* CuScSn (space group P63mc), on the lattice of CuTiSn: r²SCAN (remark: without LO-TO splitting) highest Γ-point phonon frequency 323 cm^-1